| compound | space group | system | theory | result |
|---|---|---|---|---|
| CuSnAsS4 | Imma, no. 74 | neutral native copper interstitial, 28-atom simulation cell | TASK | calculated gap between filled and empty levels 0.000 eV |
| MgYSc2Zn4(10-10) surface | R-3m, no. 166 | film 5.4 angstroms in thickness | DFT (r2SCAN) | surface energy 1.24 J/m² |